DFT (PBEsol) run on TiFe4Ir in F-43m, +2.4% uniaxial strain along [001], other dimensions held finished: mean distance to the nearest neighbour = 2.457 Å, shortest distance from Ir to its first shell of neighbours = 2.735 Å, longest distance from Ir to its first shell of neighbours = 2.872 Å
DFT (PBEsol) run on FePtNi3 in Imm2, in the FeCoNi3 lattice finished: mean distance to the nearest neighbour = 2.347 Å, mean distance from the Pt site to its 12 nearest neighbours = 2.499 Å
DFT (PBEsol) run on Ca4MgZn3Ge4 in Imm2, on the lattice of Ba4MgZn3Ge4 finished: mean distance to the nearest neighbour = 2.817 Å, mean distance from the Ca site to its 12 nearest neighbours = 3.516 Å
r2SCAN meta-GGA run on ordered Ba0.5Sr0.5AuSH in P4mm, in the BaSrAu2S2F2 lattice finished: mean distance to the nearest neighbour = 2.623 Å, mean distance from the H site to its 8 nearest neighbours = 2.760 Å
DFT (PBEsol) run on cubic perovskite CsMnCl3, under biaxial strain of +3% in the (001) plane, other dimensions fixed finished: mean distance to the nearest neighbour = 2.752 Å, shortest distance from Cl to its first shell of neighbours = 2.504 Å, longest distance from Cl to its first shell of neighbours = 2.579 Å
DFT (PBEsol) run on MnMoAs2 in Pmn21, moments aligned ↑↑↓↓ finished: mean distance to the nearest neighbour = 2.452 Å
r2SCAN meta-GGA run on Hf2Ta3Bi4 in Cm, on the lattice of Hf2Ta3Sb4 finished: mean distance to the nearest neighbour = 2.879 Å, mean distance from the Bi site to its first shell of neighbours = 3.065 Å
r2SCAN meta-GGA run on fct FePt, [110]–[001] shear strain: +4.5% finished: mean distance to the nearest neighbour = 2.624 Å, shortest distance from Fe to its first shell of neighbours = 2.624 Å, longest distance from Fe to its first shell of neighbours = 2.745 Å
r2SCAN+D3(BJ) run on Pd3SeS5 in R3, in the Pt3SeS5 lattice finished: mean distance to the nearest neighbour = 2.405 Å, mean distance from the Pd site to its 6 nearest neighbours = 2.414 Å
r2SCAN meta-GGA run on Pd8Ag in I4/mmm, under biaxial strain of +3.6% in the (001) plane, other dimensions fixed finished: mean distance to the nearest neighbour = 2.822 Å, shortest distance from Pd to its first shell of neighbours = 2.812 Å, longest distance from Pd to its first shell of neighbours = 2.900 Å
HSE06 hybrid DFT run on CsPbBr3 in Cmcm, uniaxial [100] strain of +2%, laterally clamped finished: mean distance to the nearest neighbour = 3.174 Å, shortest distance from Pb to its first shell of neighbours = 3.023 Å, longest distance from Pb to its first shell of neighbours = 3.091 Å
r2SCAN meta-GGA run on AgCu3 in Pmmn, on the lattice of AgAl3 finished: mean distance to the nearest neighbour = 2.558 Å, mean distance from the Cu site to its 12 nearest neighbours = 2.789 Å
HSE06 hybrid DFT run on LaAlF6 in Fm-3m, uniaxial [110] strain of +2%, laterally clamped finished: mean distance to the nearest neighbour = 1.882 Å, shortest distance from F to its first shell of neighbours = 1.810 Å, longest distance from F to its first shell of neighbours = 1.825 Å
r2SCAN meta-GGA run on epsilon-Ag3Sn in Pmmn, +1.5% shear strain between [010] and [001] finished: mean distance to the nearest neighbour = 2.942 Å, shortest distance from Ag to its first shell of neighbours = 2.934 Å, longest distance from Ag to its first shell of neighbours = 3.064 Å
r2SCAN meta-GGA run on hexagonal TaB2, [0001]–[11-20] shear strain: +1.2% finished: mean distance to the nearest neighbour = 1.998 Å, shortest distance from Ta to its first shell of neighbours = 2.422 Å, longest distance from Ta to its first shell of neighbours = 2.447 Å
r2SCAN meta-GGA run on Ni3Si in Pm-3m, [110]–[001] shear strain: +3.6% finished: mean distance to the nearest neighbour = 2.419 Å, shortest distance from Si to its first shell of neighbours = 2.419 Å, longest distance from Si to its first shell of neighbours = 2.481 Å